Computed values

| Crystal | Case | Theory | Remark | Result |
|---|---|---|---|---|
| C* on Al-terminated D023-ZrAl3(110) | simulation cell of 1.47 nm² in the surface plane | rev-vdW-DF2 | not checked against measurements; the surface itself rearranges; lies above a mixture of thinner and denser layers in rev-vdW-DF2 | mean formation energy per adsorbate (4.1 per nm², against CH4(g) and H2(g)) 2.10 eV; mean formation energy per adsorbate (6.1 per nm², against CH4(g) and H2(g)) 1.92 eV |
| η2-CuAl(001) (Al/Cu-terminated, axes b < c < a) with a NH adlayer | simulation cell of 1.23 nm² in the surface plane | r²SCAN+rVV10//rev-vdW-DF2 | not checked against measurements; the surface itself rearranges; lies above a mixture of thinner and denser layers in rev-vdW-DF2 | mean formation energy per adsorbate (2.4 per nm², against NH3(g) and H2(g)) -0.45 eV; mean formation energy per adsorbate (4.1 per nm², against NH3(g) and H2(g)) -0.56 eV; mean formation energy per adsorbate (6.5 per nm², against NH3(g) and H2(g)) -0.66 eV |
| an adlayer of atomic Cl on Al-terminated Ni2Al3(10-11) | 1.21 nm² cell | optB88-vdW//rev-vdW-DF2 | not checked against measurements; the surface itself rearranges | mean formation energy per adsorbate (11.6 per nm², against Cl2(g)) -2.17 eV |
| an adlayer of atomic Ru on Al/Ru-terminated RuAl(110) | 1.01 nm² cell | optB88-vdW//rev-vdW-DF2 | not checked against measurements; lies above a mixture of thinner and denser layers in rev-vdW-DF2 | mean formation energy per adsorbate (3.9 per nm², against Ru(s)) 1.05 eV; mean formation energy per adsorbate (9.9 per nm², against Ru(s)) 0.71 eV; mean formation energy per adsorbate (11.8 per nm², against Ru(s)) 0.63 eV; mean formation energy per adsorbate (13.8 per nm², against Ru(s)) 0.56 eV |
| SiH/Rh(100) | simulation cell of 1.16 nm² in the surface plane | optB88-vdW//rev-vdW-DF2 | - | mean formation energy per adsorbate (0.9 per nm², against SiH4(g) and H2(g)) -2.41 eV; mean formation energy per adsorbate (5.2 per nm², against SiH4(g) and H2(g)) -2.51 eV; mean formation energy per adsorbate (7.7 per nm², against SiH4(g) and H2(g)) -2.46 eV; mean formation energy per adsorbate (10.3 per nm², against SiH4(g) and H2(g)) -2.26 eV; mean formation energy per adsorbate (12.0 per nm², against SiH4(g) and H2(g)) -2.03 eV; mean formation energy per adsorbate (13.8 per nm², against SiH4(g) and H2(g)) -1.79 eV |